DFT results

With PBE, we obtain for MnCoNi6 [P4/mmm, no. 123] (-0.5% [001] uniaxial strain) a DOS within ~0.2 eV of E_F of 1.141 states/eV per atom, a spin polarization around the Fermi energy of -64.94 %, a largest local spin magnetic moment μ_spin of 3.284 μ_B, an energy relative to the unstrained structure of 0.104 meV per atom and a tension-positive uniaxial stress of -0.797 GPa.

With SCAN, we obtain for PtZnO2 [P4/nmm, no. 129] (-2.25% equibiaxial strain in (001)) an electron effective mass m* of 0.50 mₑ.

Calculations on barium zinc fluoride (BaZnF4) [Cmc21, no. 36] (+0.5% [100] uniaxial strain) with PBEsol yield an ε_s of 13.6.

With LDA, we obtain for CoAuAl3 [P3m1, no. 156] (+2% strain along [0001], no Poisson relaxation) a mean nearest-neighbour distance of 2.472 Å, a shortest center-to-vertex distance in the Au coordination polyhedron of 2.565 Å and a longest Au–neighbour distance in the first coordination sphere of 2.874 Å.

With PBE, we obtain for LiO4I [I41/a, no. 88] (remark: doubtful) a directionally averaged hole effective mass (harmonic mean) of 8.472 mₑ.

Calculations on As2GaAl2N5 [R3m, no. 160] with PBEsol yield an average volume per atom of 12.9 Å3/atom.

Calculations on KCaCO3F [P-6m2, no. 187] (+1% equibiaxial strain in (0001)) with vdW-DF-cx yield a theoretical min. direct gap of 4.560 eV.

Calculations on a free-standing 2D crystal of WMo2SnTe8 (uniaxially strained in-plane by +2.25%, normal to a shortest lattice vector, remaining dimensions unchanged) with PBE+D3(BJ) (remark: doubtful) yield a workfunction of 4.56 eV.

Calculations on Si3C [R3m] (-1.5% uniaxial strain along [1-100]) with MACE-MPA-0 (machine-learned potential) yield an energy relative to the unstrained structure of 0.809 meV per atom and a tension-positive uniaxial stress of -1.109 GPa.

With PBE, we obtain for HfMo2N3 [P-6m2, no. 187] an average volume per atom of 10.7 Å3/atom.

With GFN1-xTB (tight binding), we obtain for GeSi7 [P-4m2, no. 115] an electron effective mass m* of 0.34 mₑ.

With PBE, we obtain for In2Al5As5Sb2 [R3m] (-2% biaxial strain in the (0001) plane) a theoretical min. direct gap of 0.312 eV.

With PET-OMAD-S+D3(BJ) (machine-learned potential), we obtain for BST50 (BaSrTi2O6) [Amm2, no. 38] (-4.5% strain along [001], no Poisson relaxation) an energy relative to the unstrained structure of 25.97 meV per atom and a tension-positive uniaxial stress of -17.03 GPa.

With PET-OMat-S (machine-learned potential), we obtain for Mn3Ru3Sn2 [P4mm] a G_VRH of 50.77 GPa, an isotropic Young's modulus in the Voigt–Reuss–Hill (VRH) scheme of 131.9 GPa, a C11 of 157.4 GPa, a C12 of 58.61 GPa, a C13 of 104.7 GPa and a C33 of 144.1 GPa.

Calculations on DyY [P-6m2, no. 187] (+1.6% [0001] uniaxial strain) with LDA yield an average transverse strain of -0.355 %.

Measurements on NbC (Fm-3m) find a zone-centre TO phonon of 17 THz (zone-centre optical mode, TO and LO not distinguished). With PET-OMat-S (machine-learned potential), we obtain for rock-salt niobium carbide [Fm-3m, no. 225] (remark: without LO-TO splitting) a highest phonon wavenumber at q = 0 (without LO–TO splitting) of 476 1/cm.